First-principles data

Compound  Case  Theory  Remark  Ionization energy [eV]
ordered GaSe0.5S0.5  free-standing 2D crystal  DFT-LDA  doubtful  6.33
AuAlSe2  free-standing 2D crystal, ε_biax = +0.75% in plane  DFT (PBE)  doubtful  5.28
GaTe  sheet, +3% uniaxial strain in its plane, at right angles to a shortest lattice vector  DFT (r2SCAN)  -  5.47
gallium monosulfide  free-standing 2D crystal, -1.5% in-plane uniaxial strain perpendicular to the shortest lattice vector  HSE06@PBE  -  6.83
Zr2S3Se  sheet  hybrid DFT (HSE06)  -  7.31
ordered GeS0.5Se0.5  free-standing 2D crystal  DFT-LDA  -  4.53
zirconium chloronitride  free-standing 2D crystal  revPBE  -  6.38
SnPtTe4  free-standing 2D crystal  DFT (r2SCAN)  -  4.90